DFT results

DFT-r2SCAN gives Li5Ba6Cu5MgGe4Si2S24 (space group P2, no. 3) a magnetic moment of 0.0 μB per atom.
r2SCAN+U gives orthorhombic bixbyite Mn2O3 a density of 4.94 g/cm³ and an energy above competing phases of -12 meV/atom. Experiment gives it a density of 4.89 g/cm³ (α, 298 K).
DFT-HSE06 predicts that MgNiAl6V8O32 (space group R3, no. 146) has a calculated band gap of 2.5 eV.
DFT-r2SCAN gives BaLuCuSe3 (space group Cmcm, no. 63) a bulk modulus of 53 GPa.
r2SCAN+D4 predicts that MoS (space group P63/m, no. 176) has a calculated band gap of 0.0 eV.
r2SCAN+rVV10 predicts that Al8O7Cl8 (space group Cmm2) has a bulk modulus of 51 GPa.
band alignment in G0W0 (on r2SCAN's bands) gives the AgBe6Au11O24(201) surface (space group C2/m, no. 12) an ionisation energy by G0W0 of 9.13 eV and an electron affinity by G0W0 at the most stable face of 6.60 eV.
DFT-r2SCAN gives GdBiO3 (space group P21/m) a shear modulus of 39 GPa and a Young's modulus of 98 GPa.
DFT-r2SCAN predicts that the (11-23) surface of Sc2MoAl3 (space group R-3m) has a surface energy of 1.7 J/m².
RPBE gives the (131) surface of Hf5TiC6 (space group C2/m) an adsorption energy of whole NH3 in RPBE of -0.58 eV.
HSE06+D3 gives AgC12As4N12F31 (space group P1, no. 1) a volume of 14 Å³ per atom.
r2SCAN+U gives Rb2Ba4Mn5TeO18 (space group P-3m1, no. 164) a density of 5.43 g/cm³ and an energy above competing phases of 34 meV/atom.